Calculated properties

Sr₃TeSe₂ (space group P3̄m1, no. 164) by r²SCAN+rVV10 => G 28 GPa, Young's modulus of elasticity 69 GPa
intermetallic OsIr (space group P4/mmm, no. 123) by r2SCAN meta-GGA => G 262 GPa, Young's modulus of elasticity 645 GPa
iron silver boride (Fe₂Ag₃B) (space group P2₁/m, no. 11) by r2SCAN meta-GGA => G 41 GPa, Young's modulus of elasticity 110 GPa
lithium metavanadate (space group P2₁/c, no. 14) by r²SCAN+U => G 24 GPa, Young's modulus of elasticity 62 GPa
intermetallic Cu₃In (space group Pm3̄m, no. 221) by r2SCAN meta-GGA => G 35 GPa, Young's modulus of elasticity 96 GPa
Mg₂BaLi₂SiTe₂ (space group R3̄m, no. 166) by r2SCAN meta-GGA => G 27 GPa, Young's modulus of elasticity 65 GPa
SrTa2Sb2O9 (space group R32) by r2SCAN meta-GGA => G 27 GPa, Young's modulus of elasticity 62 GPa
intermetallic NaYSn (space group P6₃/mmc, no. 194) by r2SCAN meta-GGA => G 28 GPa, Young's modulus of elasticity 71 GPa